DFT results

* bare Cu(111) vs. methylated a-SiO₂ as a SiOCH model (2.8 nm⁻² Si-CH₃, 1.4 nm⁻² OH), initial uptake of bis(ethylcyclopentadienyl)ruthenium after the inhibitor acetic acid (100 Pa; a layer with a one-molecule gap in each cell wherever it stays, which leaves SiOCH with none), at 10 Pa precursor: transition-state theory on rev-vdW-DF2//r²SCAN+rVV10 (no better than guessing on published processes) (remark: this method missed its lab check on sticking probabilities; first steps on ideal surfaces, not a film's selectivity; one patch of a glass that a learned potential made; the slab may have a lower form; this approach missed its lab check on selectivity; uptake on Cu(111) is rough; uptake on SiOCH may be too high) log10 of the uptake rate on Cu(111) over that on SiOCH (250 °C) 1.8